{"formula": "TaHf2S4Se2", "sg": "P-3m1", "xc": "PBE+D3(BJ)", "ΔE_f [eV/atom]": -1.4}